- clean (100)-oriented TiN surface, reaction Ru(chd)(CO)3 → Ru(chd)(CO)2* + CO* (Ru(chd)(CO)3 = tricarbonyl(1,3-cyclohexadiene)ruthenium), 1.16 nm² cell: optB88-vdW//r2SCAN+rVV10 (remark: not checked against measurements) energy change from isolated reactants to adsorbed products, surface annealed -1.36 eV
- Si0.5Ge0.5(100)-(2×1), with one H on each dimer atom, etch step (*Ge)(*GeH)(*Si)SiH + H2O(g) → (*Ge)(*GeH)SiH(OH) + *SiH (H2O breaking the Si-Si back bond), at the Si that starts bonded to H at 1.49, Si at 2.36, Ge at 2.40 and Ge at 2.45 Å, whose 2.36 Å bond breaks, 1.22 nm² cell: HSE06-D3(BJ)//r2SCAN+rVV10 (remark: r2SCAN+rVV10 missed its lab check on barriers; one random arrangement of the alloy) energy barrier from the adsorbed reactants to the transition state 1.57 eV, E_TS (relative to separated reactants) 1.33 eV, backward activation energy E_a,b 1.38 eV, overall reaction barrier, taken as the greatest climb from any state to one after it 1.57 eV
- gas-phase conversion of MoOF4 to MoOClF3 via protonolysis by HCl with release of HF: PW6B95-D3(BJ)//ωB97X-D3(BJ) (remark: the same calculation in ωB97M-V missed its lab check on activation energies; part of the path wasn't followed, so the barrier may be higher) enthalpic barrier at 298 K from infinitely separated reactants along the singlet reaction path 47.1 kJ/mol
- reaction AlCpI2* → AlCpI* + I* on Al-terminated θ-CuAl2(001): r2SCAN+rVV10//rev-vdW-DF2 (remark: the same calculation in rev-vdW-DF2 missed its lab check) transition-state level on the energy profile, with the gas-phase reactant as zero -1.86 eV
- dissociation of adsorbed AlHF into AlH* and F* on Al-terminated RuAl(100): RPBE//rev-vdW-DF2 activation energy from the adsorbed reactant 0.54 eV
- amorphous 3:1:1 indium-gallium-zinc oxide, O atom (bonded to 1 Ga and 2 Zn; to 1 In, 1 Ga and 2 Zn without the defect; 3.01 Å from the defect) at an O vacancy (charge 0; the missing O was bonded to 2 In and 1 Zn; nearest metals In at 1.7 Å, Zn at 1.8 Å, In at 1.9 Å, In at 3.3 Å and Zn at 3.3 Å): HSE06 on r2SCAN geometries (remark: such values missed their lab check; a learned potential made the glass; it may ionize in a larger cell; includes a lasting rearrangement of the glass) ¹⁷O quadrupolar coupling constant C_Q -3.99 MHz
- amorphous 1:1:4 indium-gallium-zinc oxide, O atom (bonded to 1 In, 1 Ga and 2 Zn; to 2 In and 2 Zn without the defect; 2.63 Å from the defect) at interstitial H (charge -1; as a hydroxyl; nearest metals Ga at 2.5 Å, In at 2.5 Å, In at 2.6 Å, In at 2.7 Å and Zn at 2.8 Å): LAK on r2SCAN geometries (remark: such values missed their lab check; a learned potential made the glass; it may ionize in a larger cell; metals trap two of the electrons, and in HSE06 such forms are almost never as stable as charge +1; includes a lasting rearrangement of the glass) ¹⁷O quadrupolar coupling constant C_Q -1.70 MHz
- gas-phase reaction TiCp2Cl2 → TiCpCl2 + Cp: r2SCAN-D4//PBE0-D3(BJ) (remark: not checked against measurements) bond-breaking enthalpy at 298 K 233.8 kJ/mol
- In3AlAs4 (P-43m), Zn on Al's site, an ordered alloy: r2SCAN+rVV10 with HSE06 band edges (remark: this method missed its lab check) upper limit of the stable charge-state range 0.00 e, minimum stable charge state -1 e
- polar orthorhombic Hf0.5Zr0.5O2 (space group 29) with cation-site La at 6.25% and compensating O vacancies on 1.56% of the O sublattice, (001) film at -1% biaxial strain, one quasi-random Hf15Zr15La2O63 cell, uniform polarization reversal with the polar and spacer layers swapping roles: LDA (remark: not checked against measurements) polarization reversal barrier 49.5 meV per formula unit, ΔE between final and initial polarization states, E_final − E_initial, with dopants kept on their original sites 35.3 meV per formula unit, ½ΔP on switching, c-axis component 51.1 μC cm⁻²
- amorphous form of Ga2O3, Ga atom (with a share of the trapped electrons; neighbours O at 1.87, 1.90 and 1.94 Å; nearest metal Ga at 2.39 Å; 4.55 Å from the defect) at interstitial H (charge -1; as a hydroxyl; nearest metals Ga at 2.5 Å, Ga at 2.5 Å, Ga at 2.8 Å, Ga at 3.0 Å and Ga at 3.0 Å): HSE06 ΔSCF on r2SCAN geometries (remark: not checked against measurements; a learned potential made the glass; metals trap two of the electrons, and in HSE06 such forms are almost never as stable as charge +1; includes a lasting rearrangement of the glass; without the cell's charged background, about 0.2 eV higher per unit of positive charge) XPS chemical shift ΔE_b of the Ga 2p level relative to its mean in the defect-free film -0.32 eV
- the aqueous cleavage of the Si-Si bond of Si(SiH3)2(OH)-SiH3 (a cluster model of silicon) by NH2O⁻, 3 further explicit waters, etchant at 1 mol/L, associative path: PBE0-D3(BJ)/SMD//B3LYP-D4 (remark: this method missed its lab check; the change with temperature is unreliable) log10 of the pseudo-first-order Eyring rate constant per bond in s⁻¹ at 80 °C and 1 mol/L etchant 5.1